DFT results

DFT (r2SCAN) predicts that BaIr2Al3 (Cmcm) has an average Bader volume of Ba of 26.0 Å³, an average Bader volume of Ir of 32.1 Å³ and an average Bader volume of Al of 9.4 Å³.
r²SCAN+rVV10 predicts that Sr2CaCl6 (P42/mnm) has an average Bader volume of Sr of 19.0 Å³, an average Bader volume of Ca of 13.3 Å³ and an average Bader volume of Cl of 37.7 Å³.
r²SCAN+U+rVV10 gives InSnVF6 (P1) an average Bader volume of In of 26.2 Å³, an average Bader volume of Sn of 22.0 Å³, an average Bader volume of V of 7.9 Å³ and an average Bader volume of F of 14.2 Å³.
r²SCAN+rVV10 gives CuInGa4Te8 (P-42m) an average Bader volume of Cu of 17.0 Å³, an average Bader volume of In of 24.3 Å³, an average Bader volume of Ga of 18.4 Å³ and an average Bader volume of Te of 39.1 Å³.